DFT results

freestanding (101)-oriented Hf₀.₅Zr₀.₅O₂ thin film 12 cation layers thick, cut from the ferroelectric orthorhombic Pca2_1 phase, polar axis: c, ordering: alternate Hf/Zr planes, supercell: 1×2, O²⁻ transferred from negative to positive face: 1 per 74 Å² / LDA on r²SCAN+rVV10 geometries (remark: not checked against measurements; the bare film is only metastable) / energy change relative to the bare film per pair of surface charges added (negative = favorable): -2.106 eV
a free-standing (001) film of 6 cation layers cut from tetragonal (P42/nmc) HfO2, indexed on a 3.6 × 3.6 × 5.2 Å cell, with 2 × (O replaced by NH) on each face per 25 Å² cell / PBEsol on r²SCAN+rVV10 geometries (remark: not checked against measurements; the bare film is only metastable; it may have no barrier to the lower form; only metastable) / formation energy per NH replacing one O of the pristine slab, using NH₃ and producing H₂O (negative if favorable): 1.037 eV